Computed values

crystal  symmetry  functional  onset of direct absorption at 1 per μm [eV]  computed onset above band gap [eV]  onset of direct absorption at 10 per μm [eV]  direct absorption at 589 nm [per μm]  efficiency of an ideal solar cell 0.5 μm thick by direct absorption [%]
ordered Rb0.5K0.5LiTe  P4mm  r2SCAN+rVV10 shifted to the HSE06 gap  3.29  0.07  3.83  0.00  2.2
AuCl8Fe2Tl  P-1  r2SCAN+U+rVV10 shifted to the HSE06 gap  2.87  0.01  3.28  0.00  6.1
CaF6SnZn  P312  r2SCAN shifted to the HSE06 gap  5.15  0.28  5.35  0.00  0.0
O12UY6  R-3  r2SCAN shifted to the HSE06 gap  4.56  0.80  5.04  0.00  0.1
iron(II) pyrophosphate (Fe2P2O7)  P21/c  r2SCAN+U shifted to the HSE06 gap  4.20  0.19  6.65  0.00  0.0
C12H8O3S  P-1  r2SCAN+rVV10 shifted to the HSE06 gap  4.08  0.01  4.16  0.00  0.0
Rb3SrMg2F9  P-3m1  r2SCAN shifted to the HSE06 gap  9.16  0.24  9.87  0.00  0.0
At3Br3Ce2  P-6  r2SCAN+rVV10 shifted to the HSE06 gap  3.27  0.03  4.14  0.00  0.6
B2Ba2MgS6  C2/m  r2SCAN shifted to the HSE06 gap  3.56  0.83  4.02  0.00  1.8
Cr2O15Ti6  P-1  r2SCAN+U shifted to the HSE06 gap  3.08  0.29  3.94  0.00  3.9
HgRbS3Y  Cmcm  r2SCAN+rVV10 shifted to the HSE06 gap  3.01  0.05  3.87  0.00  4.4
bis(thiourea) cadmium thiocyanate (Cd(CH4N2S)2(SCN)2)  P-1  r2SCAN+rVV10 shifted to the HSE06 gap  4.80  0.16  4.98  0.00  0.0